Calculated properties

With a learned potential, on a structure that the potential relaxed and DFT didn't, we obtain for LuTaON2 (#185) a volume after relaxation with a machine-learning interatomic potential instead of DFT of 12.98 Å3/atom, a MLIP formation energy (MLIP-relaxed structure, no DFT relaxation) of -2.069 eV/atom and an energy relative to competing phases from a machine-learning potential, on a geometry optimized with the potential but not with DFT of 142 meV per atom.